First-principles data

Formula & Symmetry & System & Theory & Remark & Result \\
\hline
orthorhombic Au4 Cu3 Ni1 & #47 & neutral antisite Cu on the Ni sublattice (Cu_Ni), 32-site supercell, all Δμ = 0 relative to the elemental phases & r2SCAN meta-GGA & - & defect formation energy -0.4 eV \\
monoclinic Al1 As2 In3 N2 & #6 & neutral antisite As on the Al sublattice (As_Al) (4-fold site), 32 atoms/cell & r2SCAN meta-GGA & - & density of states within about 0.4 eV of the Fermi level 0.078 states/eV per atom \\
orthorhombic Ba1 Cu2 O4 Pd1 & #40 & - & MACE-MPA-0 (machine-learned potential) & doubtful: the cell and its end members may not have kept one structure & energy of mixing from BaCu3O4 and BaPd3O4 in the Pm-3n structure -1.785 meV/atom \\
monoclinic S1 Sc1 Se1(100) slab & #4 & film thickness 14.7 Å & WC & doubtful: the cells may differ in a second way, such as a distortion that only some of them made, so their differences needn't come from the stated change & ionization potential 4.5 eV \\